| Formula | Space group | Theory | Lowest intraband plasma frequency over all polarization directions [eV] | Largest principal plasma frequency [eV] | Plasma frequency ωp along a [eV] | Plasma frequency along the b axis [eV] | ωp (E ∥ c) [eV] | rms Fermi velocity [10⁵ m/s] |
|---|---|---|---|---|---|---|---|---|
| Hf2Nb2Rh | I4/mmm | r2SCAN | 3.06 | 5.57 | 5.57 | 5.57 | 3.06 | 4.26 |
| CaAl2Ge2 | P-3m1 | r2SCAN | 0.56 | 1.03 | 1.03 | 1.03 | 0.56 | 3.48 |
| inverse Heusler Fe2CoGa | - | r2SCAN | 6.43 | 6.43 | 6.43 | 6.43 | 6.43 | 5.23 |
| Ti8CN7 | Fm-3m | r2SCAN | 5.83 | 5.83 | 5.83 | 5.83 | 5.83 | 5.70 |